When S-site As (AsS) (site 4 of 6) in PdTiMoS6 (Cm, no. 8) (substitution level 1/18) is calculated with r2SCAN+D3(BJ), the energy of substitution is 1.23 eV.